First-principles data

When tetragonal Au2Pd6Cr (P42/mnm) is calculated with r²SCAN, the g(EF) is 1.08 per eV per atom.
When CsRbTl2F4 (P2/m) is calculated with r²SCAN, the average volume of cesium atoms by Bader partitioning is 33.3 Å^3, the average volume of rubidium atoms by Bader partitioning is 26.1 Å^3, the average volume of thallium atoms by Bader partitioning is 29.7 Å^3 and the average volume of fluorine atoms by Bader partitioning is 16.5 Å^3.